First-principles data

Rb2PbCd2Se4 in C2/m, at 4 GPa by PBEsol -> volume 27.1 Å³/atom